We ran r²SCAN on copper dissolved at low concentration in ScRh6P4 (P-6, No. 174) (remark: it replaces Rh) and found that its dissolution energy at saturation is 0.11 eV and its solute relaxation volume is -2.2 Å³ per solute atom.
When dilute hafnium replacing titanium (HfTi) in Ti8CN7 (Fm-3m, No. 225) is calculated with r²SCAN, the dissolution energy at saturation is 0.32 eV and the solute relaxation volume is 5.0 Å³ per solute atom.
We ran r2SCAN+rVV10 on indium dissolved at low concentration in La3HfBi5 (P63/mcm, No. 193) (remark: it replaces Bi) and found that its dissolution energy at saturation is 0.67 eV and its solute relaxation volume is -2.6 Å³ per solute atom.
We ran r²SCAN on niobium dissolved at low concentration in MnP-type PdGe (Pnma, No. 62) (remark: it replaces Pd) and found that its dissolution energy at saturation is 0.94 eV and its solute relaxation volume is 3.7 Å³ per solute atom.
We ran r²SCAN on a dilute Hf solute in Ca4Ni3C5 (C2/m) (remark: it replaces Ca) and found that its dissolution energy at saturation is 2.35 eV, its solute relaxation volume is -6.8 Å³ per solute atom and its solute magnetic moment is 0.2 Bohr magnetons.
When dilute boron replacing silicon (BSi) in CaF2-type NiSi2 is calculated with r²SCAN, the dissolution energy at saturation is 1.33 eV and the solute relaxation volume is -8.5 Å³ per solute atom.
When silicon dissolved at low concentration in Fe4Pt (I4/m, No. 87) is calculated with r²SCAN (remark: it replaces Fe), the dissolution energy at saturation is 0.69 eV and the solute relaxation volume is -1.1 Å³ per solute atom.
We ran r²SCAN on a dilute Cu solute in SrAg4Sb2 (R-3m) (remark: it replaces Ag) and found that its dissolution energy at saturation is 0.22 eV and its solute relaxation volume is -7.5 Å³ per solute atom.
When gallium dissolved at low concentration in C40 TaGe2 is calculated with r²SCAN (remark: it replaces Ge), the dissolution energy at saturation is -0.22 eV and the solute relaxation volume is -0.1 Å³ per solute atom.
When a dilute Cr solute in C40 TaSi2 (P6222) is calculated with r²SCAN (remark: it replaces Ta), the dissolution energy at saturation is 0.74 eV, the solute relaxation volume is -5.8 Å³ per solute atom and the solute magnetic moment is 1.5 Bohr magnetons.
We ran r²SCAN on a dilute Sb solute in ZrPdCuSi2 (I-4m2) (remark: it replaces Si) and found that its dissolution energy at saturation is 1.36 eV and its solute relaxation volume is 11.8 Å³ per solute atom.
When calcium dissolved at low concentration in L12-ordered Cu3Ag is calculated with r²SCAN (remark: it replaces Cu), the dissolution energy at saturation is 1.52 eV and the solute relaxation volume is 15.2 Å³ per solute atom.
We ran r²SCAN on a dilute S solute in Nb2AlC MAX phase (P63/mmc) (remark: it replaces Al) and found that its dissolution energy at saturation is 2.34 eV and its solute relaxation volume is -2.5 Å³ per solute atom.
When a dilute As solute in Co2FeSi (Fm-3m) is calculated with r²SCAN (remark: it replaces Si), the dissolution energy at saturation is 0.78 eV and the solute relaxation volume is 3.8 Å³ per solute atom.
We ran r²SCAN on tin dissolved at low concentration in 3R-CaSi2 (remark: it replaces Si) and found that its dissolution energy at saturation is 0.48 eV, its solute relaxation volume is 12.9 Å³ per solute atom and its vacancy–solute binding energy at the most strongly binding neighbor site is 0.64 eV.
We ran r²SCAN on a dilute Cr solute in SrCu4Sn2 (I4/mcm) (remark: it replaces Cu) and found that its dissolution energy at saturation is 0.63 eV, its solute relaxation volume is 7.0 Å³ per solute atom and its solute magnetic moment is 3.4 Bohr magnetons.
We ran r²SCAN on ruthenium dissolved at low concentration in ZrSnTe (P4/nmm, No. 129) (remark: it replaces Sn) and found that its dissolution energy at saturation is 1.21 eV and its solute relaxation volume is -12.5 Å³ per solute atom.
We ran r²SCAN on strontium dissolved at low concentration in Co3Ru (P-6m2, No. 187) (remark: it replaces Co) and found that its dissolution energy at saturation is 3.65 eV and its solute relaxation volume is 21.1 Å³ per solute atom.
We ran r²SCAN on sulfur dissolved at low concentration in Nb4AlC3 (P63/mmc, No. 194) (remark: it replaces C) and found that its dissolution energy at saturation is 2.17 eV and its solute relaxation volume is 10.9 Å³ per solute atom.
We ran r²SCAN on manganese dissolved at low concentration in HfCrP (Pnma, No. 62) (remark: it replaces Cr) and found that its dissolution energy at saturation is 0.20 eV, its solute relaxation volume is -0.7 Å³ per solute atom and its solute magnetic moment is 2.9 Bohr magnetons.
When a dilute Si solute in Cu3SbSe4 (I-42m) is calculated with r²SCAN (remark: it replaces Sb), the dissolution energy at saturation is 0.01 eV and the solute relaxation volume is -18.8 Å³ per solute atom.
We ran r²SCAN on barium dissolved at low concentration in TaRu3 (P-6m2, No. 187) (remark: it replaces Ru) and found that its dissolution energy at saturation is 4.49 eV and its solute relaxation volume is 12.7 Å³ per solute atom.
We ran r2SCAN+rVV10 on a dilute Co solute in antiperovskite Ba3SnO (Pm-3m) (remark: it replaces Sn) and found that its dissolution energy at saturation is 1.76 eV, its solute relaxation volume is -1.2 Å³ per solute atom and its solute magnetic moment is 1.8 Bohr magnetons.
When molybdenum dissolved at low concentration in NaCl-type YAs is calculated with r²SCAN (remark: it replaces Y), the dissolution energy at saturation is 1.56 eV, the solute relaxation volume is -14.2 Å³ per solute atom and the solute magnetic moment is 2.1 Bohr magnetons.